DFT results

Formula  Space group  Method  Worst-axis resistivity scaling figure of merit ρ$_{0}$ × λ [×10⁻¹⁶ Ω m²]
Ba$_{2}$NiPt$_{6}$Si  R$\bar{3}$m, No. 166  r2SCAN  103